First-principles data

- o-HfO2 (Pca2_1), complex of F substituting for O and La substituting for Hf, charge +1, spin 1/2, on the O site with 3 Hf at a mean 2.10 Å, about C1 symmetry, nucleus: Hf with 7 O at 2.01 to 2.33 Å, 2.09 Å from the atom with the most spin: PBEsol on HSE06 geometries (remark: a lower, rearranged state exists; the electron may be partly the host's own; the isotropic part lacks core polarization) ¹⁷⁷Hf isotropic hyperfine parameter a_iso -15.6 MHz, dipolar ¹⁷⁷Hf hyperfine coupling constant T (A∥ = a_iso + 2T) -0.80 MHz